First-principles data

Task: estimate the DFT-PBEsol result for MnFePt$_{6}$Ni (space group Fmm2).
Answer: density of states within about 0.4 eV of the Fermi level 0.909 states/eV per atom, spin polarisation near the Fermi level 3.83 %, largest spin moment on one atom 3.390 μB and energy of mixing from Mn2Pt6Ni and Fe2Pt6Ni in the Fmmm structure 2.172 meV/atom